| compound | symmetry | case | functional | result |
|---|---|---|---|---|
| AlGa5N6 | Cm | uniaxial strain ∥ [010]: -3.6%, transverse dimensions constant | GFN1-xTB (tight binding) | elastic strain energy 9.498 meV atom⁻¹; longitudinal stress in uniaxial tension (+) or compression (−) -6.735 GPa |
| Hg3Mg4O7 | R-3m | - | DFT-PBE | ρ 8.152 g/cm3; average nearest-neighbor distance 2.251 Å; unit-cell edge length a 3.155 Å; lattice parameter c 57.49 Å; average distance from the Hg site to its 6 nearest neighbors 2.434 Å |
| HfZrTi2O8 | C2/m | -0.5% biaxial strain in the (100) plane | SevenNet-0+D3(BJ) (machine-learned potential) | elastic strain energy 0.460 meV atom⁻¹; avg. in-plane stress (+ = tension) -1.260 GPa |
| Sr2Mn6Si5 | I4/mmm | - | DFT-PBE | E_form -0.2 eV/atom |
| Sc3In2N5 | I4/mmm | +1.5% biaxial strain in the (001) plane | DFT-PBE | wavenumber of the lowest-lying optical phonon at the Brillouin zone centre (negative if imaginary) 95.15 1/cm |
| Ta2NbSi6 | C222 | +2.4% biaxial strain in the (001) plane | DFT-PBE | largest Nb–ligand distance in the first coordination shell 2.913 Å; εzz (z normal to the (001) plane) -0.776 % |
| InAlAsBi | Pmm2 | - | DFT-PBE | V/N 31 Å3/atom |
| GeSi7C8 | P3m1 | - | GFN1-xTB (tight binding) | orientationally averaged effective hole mass (harmonic average) 1.042 m_e |